ωB97M-V//r2SCAN+rVV10 predicts that HCl adsorbed on chlorinated rutile TiO2(110) with 2.6 terminal and 2.6 bridging Cl per nm² (coverage 0.87 per nm², intact) (remark: not checked against measurements; depends on the slab's thickness) has an adsorption energy, negative when adsorption is favourable of -0.56 eV.

RPA@PBEsol//r2SCAN+rVV10 gives pyridine adsorbed on α-cristobalite SiO2(101) with 2.4 OSiMe3 and 2.4 OH per nm² (coverage 0.61 per nm², intact) (remark: not checked against measurements; one of several forms of this termination) an adsorption energy, negative when adsorption is favourable of -0.61 eV.

r2SCAN+rVV10 gives Zr(NMe2)4 adsorbed on Mo(110), with half a layer of O in threefold hollows (2×1) (coverage 0.89 per nm², intact) (remark: not checked against measurements; partly dissociated, with a bond stretched by over 18%) an adsorption energy, negative when adsorption is favourable of -3.42 eV.

HSE06-D3//r2SCAN+rVV10 gives MeOH adsorbed on amorphous Al2O3 with 7.2 OH per nm² (coverage 0.90 per nm², intact) (remark: not checked against measurements; one small patch, and a learned potential made the glass; the surface is metastable, as it has a lower form) an adsorption energy, negative when adsorption is favourable of -1.01 eV.